1. silver nickel iodide (AgNiI₄) (C2, #5), sheared by +3% between the [010] and [100] axes: PBEsol+DMFT maximum long-time d-shell magnetic moment in the paramagnetic phase 0.458 μ_B, instantaneous d-shell moment (maximum over sites) 1.052 μ_B, m*/m_band 1.400